wurtzite CdS (P6₃mc) in which 2.78% of the Cd sites hold Ga, a dopant density of 5.5×10²⁰ cm⁻³, periodically repeated neutral impurity, at the pure host's r2SCAN+rVV10 lattice constants, SOC not included; TASK on r²SCAN geometries (remark: not checked against measurements); number of conduction-band electrons per donor: 1
Zn2SnO4 (P4122) with Ga on 6.25% of the Zn sites (1.5×10²¹ cm⁻³), periodic array of neutral dopants, site beside 6 O, at the undoped r2SCAN lattice, site symmetry 2, no spin-orbit coupling; DFT (r2SCAN) (remark: not checked against measurements; another form is close in energy, and other methods may prefer it); number of conduction-band electrons per donor: 1